We ran HSE06+BSE on Sn3HfS3Se5 (P3m1) and found that its median optical transition energy is 4.360 eV.

We ran r2SCAN on Sn4PbMgSe6 (C2/m) and found that its median optical transition energy is 2.486 eV.

When O3-NaScO2 (applied [0001]–[1-100] shear of +4.5%) is calculated with TASK, the median optical transition energy is 9.521 eV.

When SrZnF4 (I41/a) (+1.5% biaxial strain in the (100) plane, other dimensions held) is calculated with r2SCAN, the median optical transition energy is 14.09 eV, the strain energy per atom is 1.929 meV per atom and the half-trace of the in-plane stress tensor (compression negative) is 2.058 GPa.

When AuS2TaO7 (Cmcm) is calculated with rev-vdW-DF2, the median optical transition energy is 6.551 eV.

When Ca4TeSF4 (Cmmm) is calculated with AM05, the median optical transition energy is 5.621 eV.

We ran PBEsol on Pb2SnZnSe4 (Pm) (in the unit cell of Pb2SnZnS4) and found that its median optical transition energy is 3.210 eV.

When HfZrS6 (Pm) is calculated with AK13, the median optical transition energy is 5.821 eV.

We ran PBEsol on LaF3 (P63/mmc) (+1% uniaxial strain along [0001]) and found that its median optical transition energy is 11.27 eV, its strain energy per atom is 0.715 meV per atom and its σ (uniaxial, tension positive) is 2.180 GPa.

We ran mBJ on Zr2PtS6 (P-31m) (+2% biaxial strain in the (0001) plane) and found that its median optical transition energy is 4.250 eV.

When Li2TaBiO6 (R3) (applied [0001]–[11-20] shear of +3%) is calculated with HSE06+BSE, the median optical transition energy is 6.101 eV.

We ran AM05 on GeHfO3 (Pm-3m) and found that its median optical transition energy is 4.528 eV.